Simulation summary

formula; system; method; remark; core-level Cu 2p3/2 binding energy (from the Fermi level, calibrated to one measured line) [eV]; core-level Cu 2p3/2 binding-energy shift (relative to the substrate's own line) [eV]
clean Cu(111); "surface Cu atom (bonded to 9 Cu, and to N of the adsorbate; 0.3 Å above the adsorbate-free surface's top heavy atom; Cu-Cu 2.52 to 2.71 Å, Cu-adsorbate N 2.34 Å) beside intact adsorbed W(NtBu)2(NMe2)2, coverage 0.67 × 10¹⁴ cm⁻²"; RPBE ΔSCF on r2SCAN+rVV10 geometries; its lab check passed, but had no case like this; 932.54; -0.27